DFT results

Hg2InBr (Cmcm)
functional: r²SCAN+rVV10
electronic DOS at the Fermi energy: 0.11 per eV per atom

Ca4Cu (C2/m)
functional: r²SCAN
electronic DOS at the Fermi energy: 0.81 per eV per atom

K3Li2F7 (P2/m)
functional: r²SCAN
electronic DOS at the Fermi energy: 0.39 per eV per atom

Sc2Cr2Co15 (R-3m)
functional: r²SCAN
electronic DOS at the Fermi energy: 0.88 per eV per atom